DFT (LDA) run on (110) B2 CoFe surface, 5.9 Å thick film finished: net magnetization = 2.2 μB/atom
r2SCAN+D4 run on (112̄0) CdBe₄S₃Se₂ surface (R3m), 3.6 Å thick film (remark: doubtful: it includes the strain energy of another functional's geometry) finished: surface formation energy = 0.4 J/m2